Calculated properties

Compound, Space group, Functional, Result
Sc2GaCu3O6, C2/m, PBEsol0, calculated bandgap energy 4.2 eV
VFe4AlSn2 intermetallic, R-3m, PET-OMat-S (machine-learned potential), GH 83.49 GPa; E_Hill 217.4 GPa; C11 299.5 GPa; C12 125.2 GPa; C13 123.3 GPa; C33 302.0 GPa